Simulation summary

With DFT-PBEsol, we obtain for Ag substituting for Pt in Pt2B (space group P63/mmc) (1 in 16) an energy of substitution of 0.6 eV. With MS1, we obtain for a Mg atom occupying a Sc lattice site (Mg_Sc) in Sc2C (discandium carbide) (space group P-3m1) (1/18 substitution) (remark: doubtful: it includes the strain energy of another functional's geometry) an energy of substitution of 0.9 eV.